Calculated properties

Calculations on Mg₃Ac₂N₄ (space group P3̄m1) with r2SCAN yield a formation energy of -0.9 eV per atom.